Simulation summary

We ran PBEsol on Fe3Ni3Ga2 (Fmmm) (remark: doubtful: it relaxed to a cell whose proportions differ from the given one's by over 8%) and found that its ΔE_mix vs. Pm-3m Fe3Ga and Pm-3m Ni3Ga is 39.75 meV per atom, its Poisson's ratio (Hill) is 0.345, its v_L (polycrystal) is 5.684 km s⁻¹, its polycrystalline transverse sound velocity is 2.767 km s⁻¹ and its Debye temperature from elastic wave velocities is 411.4 K.